Calculated properties

Formula	Space group	System	Functional	Remark	Maximum zone-center phonon frequency (no LO-TO splitting) [cm-1]
C<sub>5</sub>H<sub>5</sub>NTe<sub>3</sub>	P-1	-	rVV10	without LO-TO splitting	3030
Na<sub>3</sub>O<sub>4</sub>Pu	Fmmm	+3.6% biaxial strain in the (001) plane, other dimensions held	DFT-PBEsol	without LO-TO splitting	589
C<sub>16</sub>H<sub>8</sub>N<sub>2</sub>	P-1	-	HSE06+D3(BJ)	doubtful: the cell isn't fully relaxed; without LO-TO splitting	3235
Be<sub>2</sub>Hg<sub>2</sub>MgTe<sub>5</sub>	Imm2	-	SevenNet-0+D3(BJ) (machine-learned potential)	without LO-TO splitting	449
BCU	Cmcm	+2.4% biaxial strain in the (001) plane	DFT-PBEsol	without LO-TO splitting	917
C<sub>4</sub>TaTiV<sub>2</sub>	P2/m	-	PET-OMat-S (machine-learned potential)	without LO-TO splitting	720
Ta4Au	I4/m	-	DFT-PBEsol	without LO-TO splitting	183
MgCd5SeTe5	P3m1	-	PET-OMat-S (machine-learned potential)	without LO-TO splitting	247
YTiZrIr2	I-4m2	-	PET-OMAD-S (machine-learned potential)	without LO-TO splitting	277
ordered Cs<sub>0.5</sub>K<sub>0.5</sub>TlPb	P4mm	-	PET-MAD-S 1.6 (machine-learned potential)	without LO-TO splitting	99
Mo<sub>3</sub>Ta<sub>2</sub>	I4/mmm	-	EAM (force field)	without LO-TO splitting	212
Ca<sub>2</sub>LaO<sub>6</sub>Ru	P-1	-	MACE-MPA-0+D3(BJ) (machine-learned potential)	doubtful; without LO-TO splitting	694
Ir<sub>2</sub>MgSc<sub>4</sub>	R-3m	-	DFT-PBEsol	without LO-TO splitting	308
Er<sub>3</sub>GaO	Pm-3m	-	MACE-MPA-0 (machine-learned potential)	without LO-TO splitting	345
Al<sub>4</sub>As<sub>3</sub>In<sub>2</sub>P<sub>3</sub>	P3m1	-	DFT-PBEsol	without LO-TO splitting	445
Co<sub>4</sub>Ni<sub>2</sub>Pd	R3m	-	MACE-MPA-0 (machine-learned potential)	without LO-TO splitting	257
TiSi	Cmmm	+0.5% uniaxial strain along [001]	DFT-PBEsol	without LO-TO splitting	361
BaCaS<sub>3</sub>Zn	Cmcm	-	PET-MAD-S 1.6 (machine-learned potential)	without LO-TO splitting	319
O<sub>2</sub>Pu<sub>2</sub>S	P-3m1	+1.6% uniaxial strain along [0001]	DFT (r2SCAN)	without LO-TO splitting	400
CuInPd<sub>4</sub>	Cmmm	-	DFT-PBEsol	without LO-TO splitting	216
Co<sub>3</sub>Fe<sub>2</sub>MnNi<sub>2</sub>	Cmmm	-	DFT-PBEsol	not the ground state; without LO-TO splitting	298
Cu<sub>2</sub>Ga<sub>3</sub>Ti<sub>3</sub>	P-62m	-	MACE-MPA-0 (machine-learned potential)	without LO-TO splitting	252
B<sub>6</sub>Ru<sub>21</sub>Sn<sub>2</sub>	Fm-3m	-	MACE-MPA-0 (machine-learned potential)	without LO-TO splitting	409
GaH<sub>6</sub>Ti	R-3m	-	SevenNet-0 (machine-learned potential)	without LO-TO splitting	2095
Hg<sub>3</sub>Mg<sub>2</sub>O<sub>6</sub>Zn	C2/m	-	MACE-MPA-0 (machine-learned potential)	without LO-TO splitting	626
Bi<sub>2</sub>Cu<sub>2</sub>O<sub>7</sub>	C2/m	-	SevenNet-0 (machine-learned potential)	doubtful: it relaxed to a cell whose proportions differ from the given one's by over 8%; without LO-TO splitting	630
SrMnAgP	P4/nmm	-	DFT-PBEsol	without LO-TO splitting	369
Fe<sub>2</sub>LaSn	P6<sub>3</sub>/mmc	-	DFT (r2SCAN)	doubtful; without LO-TO splitting	248
V7Ru	Im-3m	-	HISS	without LO-TO splitting	299
MnNb<sub>3</sub>O<sub>6</sub>	P6<sub>3</sub>22	-	MACE-MPA-0 (machine-learned potential)	without LO-TO splitting	570
BiAlBr6	R-3	-	SevenNet-0 (machine-learned potential)	without LO-TO splitting	247
AlCY	Cmcm	-	DFT-PBEsol	without LO-TO splitting	609